Computed values

[B2GP-PLYP-D3(BJ)//ωB97X-D3(BJ)] gaseous RuBr4⁺, doublet, cation of: ruthenium tetrabromide: quartet–doublet electronic energy gap (EQ − ED) = 0.43 eV